In0.75Ga0.25As0.75P0.25/InAs0.0625P0.9375 on a (001) InAs0.0625P0.9375 substrate by HSE06 + SOC → electron barrier from the first layer into the second 0.282 eV, hole barrier from the first layer into the second 0.327 eV, calculated first layer's gap 0.695 eV, calculated second layer's gap 1.305 eV
GaAs0.9375Sb0.0625/AlAs0.875Sb0.125 on a (001) GaAs substrate by HSE06 + SOC → electron barrier from the first layer into the second 0.084 eV, hole barrier from the first layer into the second 0.406 eV, calculated first layer's gap 1.133 eV, calculated second layer's gap 1.624 eV